Within HSE, the (100) surface of RbKBi2O4 (C2) (16.3 Å film) is found to have an electron affinity of 2.63 eV. Within r²SCAN, tetragonal Sn₃La₆O₂ (I4/mmm, no. 139) is found to have a volume of 29.3 Å³/atom. triclinic Ni₂Fe₄Pd (P1̄, no. 2) was studied in GGA-PBEsol, where its volume equals 11.6 Å³/atom. orthorhombic BiSc₄Te₃ (Cmmm, no. 65) was studied in HSE, where its bulk modulus equals 69 GPa. A (101̄1)-oriented surface of trigonal Mn₂SrF₆ (P3̄1m, no. 162) (10.5 Å film) was studied in HISS (remark: doubtful: the result may have an error that comes from the set-up or the analysis), where its largest spin moment on one atom equals 4.470 μB. Within HSE, trigonal HgZn₅Se₄Te₂ (P31m, no. 157) (remark: doubtful: it includes the strain energy of another functional's geometry) is found to have an energy of mixing from Hg3Se2Te and Zn3Se2Te in the P31m structure of 4.859 meV/atom. Within LDA, the Hf_Sc defect in monoclinic ScYRb₂Se₄ (P2/m, no. 10) (1 in 4) (remark: doubtful) is found to have a net spin moment of the cell of 0.000 μB and a largest spin moment on one atom of 0.000 μB. Within LDA, GeC2N4 (Pn-3m) (remark: doubtful: it includes the strain energy of another functional's geometry) is found to have a formation energy of 0.13 eV/atom. Within PET-OMat-S (machine-learned potential), monoclinic NbAsTe (C2/m, no. 12) is found to have a volume of 21.1 Å³/atom. A (100)-oriented surface of tetragonal SnCrO₄ (I4̄m2, no. 119) (7.6 Å film) was studied in GGA-PBEsol, where its work function equals 5.26 eV. orthorhombic Cd₂MgSe₂Te (Cmc2₁, no. 36) was studied in HSE06@PBE, where its calculated band gap equals 1.35 eV. Within GGA-PBEsol, orthorhombic Sn₄PtIrSr₂ (Amm2, no. 38) is found to have a density of states within about 0.4 eV of the Fermi level of 0.393 states/eV per atom, a shear modulus (Hill average) of 31.79 GPa, a Young's modulus (Hill average) of 82.12 GPa, a Poisson's ratio (Hill average) of 0.292, a longitudinal speed of sound in a polycrystal of 3.471 km/s and a transverse speed of sound in a polycrystal of 1.882 km/s. tetragonal Al₅Ni₄Ru (P4/mmm, no. 123) was studied in HSE, where its density of states within about 0.4 eV of the Fermi level equals 0.296 states/eV per atom. Within r²SCAN, tetragonal TaTi₂ZrGe₂ (P4mm, no. 99) is found to have a lattice constant a of 3.721 Å, a lattice constant c of 7.391 Å, a density of 8.326 g/cm³, a mean distance to the nearest neighbour of 2.681 Å and a mean distance from Ta to its 5 nearest neighbours of 2.749 Å. Within OFR2, a neutral Ni vacancy in MgScPdNi (F-43m) (32-atom cell, from the pure elements) (remark: doubtful: it includes the strain energy of another functional's geometry) is found to have a formation energy of 0.67 eV. S substituting for Te (next to 4 Ag and 2 Bi) in Ag3BiTe4 (C2/m) (1 in 12) was studied in HSE, where its density of states within about 0.4 eV of the Fermi level equals 0.351 states/eV per atom. tetragonal GdRbTe₄ (P4/nbm, no. 125) was studied in GGA-PBEsol (remark: doubtful), where its largest spin moment on one atom equals 6.960 μB. Within AM05, monoclinic SnPb₂Li₄GeS₄Se₄ (P2, no. 3) (remark: doubtful: it includes the strain energy of another functional's geometry) is found to have a formation energy of -0.73 eV/atom. orthorhombic CaBa₂S₃ (Immm, no. 71) was studied in LDA, where its hole mass (harmonic mean over directions) equals 0.522 m_e. Within r2SCAN+SOC, a (100)-oriented surface of tetragonal VNb₂HfC₄ (I4/mmm, no. 139) (11.1 Å film) is found to have a density of states within about 0.2 eV of the Fermi level of 0.424 states/eV per atom. Within r²SCAN, Pt substituting for Ir in IrNi3 (P4/mmm) (1 in 8) is found to have a lattice constant a of 2.594 Å, a lattice constant c of 6.957 Å, a mean distance from the doped site to its 12 nearest neighbours of 2.606 Å and a change in volume per atom of 0.270 %. A (100)-oriented surface of orthorhombic YBaNO (Pca2₁, no. 29) (10.7 Å film) was studied in mBEEF (remark: doubtful: it includes the strain energy of another functional's geometry), where its surface energy equals 0.81 J/m2. Within GGA-PBEsol, monoclinic Zn₃Cd₃S₄Se₂ (C2, no. 5) is found to have a formation energy of -0.68 eV/atom. Within HSE, the S_N defect in hexagonal WNb₂CN₂ (P6̄m2, no. 187) (1 in 8) is found to have a density of states within about 0.4 eV of the Fermi level of 0.168 states/eV per atom. tetragonal Ag₄Ti₃ (I4/mmm, no. 139) was studied in r²SCAN, where its lattice constant a equals 3.315 Å, its lattice constant c equals 21.52 Å, its density equals 8.077 g/cm³, its mean distance to the nearest neighbour equals 2.792 Å and its mean distance from Ti to its 14 nearest neighbours equals 2.991 Å. Within HSE12s, a (010)-oriented surface of orthorhombic NiAsS (nickel arsenic sulfide) (Pca2₁, no. 29) (11.2 Å film) is found to have a calculated band gap of 0.00 eV. Within HSE03, a freestanding sheet of monoclinic MoZnF₆ (C2/m, no. 12) (1 layer) is found to have a calculated band gap of 1.96 eV. Within HSE, a (100)-oriented surface of orthorhombic PtCo₂ (Pnma, no. 62) (5.1 Å film) (remark: doubtful: it includes the strain energy of another functional's geometry) is found to have a surface energy of 1.93 J/m2. Within rVV10, the Cl_S defect in orthorhombic BiAgSBr₂ (Cmcm, no. 63) (1 in 6) is found to have a substitution energy of 0.03 eV. A (100)-oriented surface of tetragonal CoFeBaP₂ (I4̄m2, no. 119) (7.4 Å film) was studied in r²SCAN (remark: doubtful), where its density of states within about 0.2 eV of the Fermi level equals 0.389 states/eV per atom, its spin polarisation near the Fermi level equals -19.59 % and its largest spin moment on one atom equals 2.396 μB. Within HSE, the (010) surface of Ag2GaS3 (Cc) (12.0 Å film) is found to have a density of states within about 0.2 eV of the Fermi level of 0.519 states/eV per atom. HfTiSi2 (C2) was studied in HSE, where its density of states within about 0.4 eV of the Fermi level equals 0.286 states/eV per atom, its shear modulus (Hill average) equals 100.1 GPa, its Young's modulus (Hill average) equals 248.3 GPa, its Poisson's ratio (Hill average) equals 0.240, its longitudinal speed of sound in a polycrystal equals 6.290 km/s and its transverse speed of sound in a polycrystal equals 3.677 km/s.